| Formula | Space group | System | Functional | Remark | Result |
|---|---|---|---|---|---|
| zinc-blende AlP | F-43m | +1% uniaxial strain along [110] | GFN1-xTB (tight binding) | - | strain energy 0.623 meV per atom; axial stress under uniaxial loading (tensile positive) 0.909 GPa |
| Lu2C3N6 | R32 | +1.5% biaxial strain in the (10-10) plane | DFT (PBEsol) | - | strain energy 3.615 meV per atom; mean in-plane stress (negative in compression) 2.617 GPa |
| In4BAs2PSb2 | Cm | -1.6% biaxial strain in the (001) plane | MACE-MPA-0 (machine-learned potential) | - | strain energy 3.155 meV per atom; mean in-plane stress (negative in compression) -1.139 GPa |
| alpha-V2O5 | Pmmn | +4.5% uniaxial strain along [010] | MACE-MPA-0 (machine-learned potential) | doubtful: it relaxed to a cell whose proportions differ from the given one's by over 8% | strain energy 7.995 meV per atom; axial stress under uniaxial loading (tensile positive) 4.001 GPa |
| RuCo2Ni2 | R-3m | +1.6% biaxial strain in the (0001) plane | HISS | doubtful | strain energy 5.383 meV per atom; mean in-plane stress (negative in compression) 3.934 GPa |
| zinc monoxide | - | +4.5% shear strain between [1-100] and [11-20] | PET-OMat-S (machine-learned potential) | - | strain energy 3.297 meV per atom; shearing stress (τ) 1.875 GPa |
| Mg5SeTe4 | I-4m2 | -1% biaxial strain in the (001) plane | DFT (PBEsol) | - | strain energy 0.708 meV per atom; mean in-plane stress (negative in compression) -0.352 GPa |
| Sb2ScAlO6 | R3m | +1.5% shear strain between [1-100] and [0001] | DFT (PBEsol) | - | strain energy 0.216 meV per atom; shearing stress (τ) 0.362 GPa |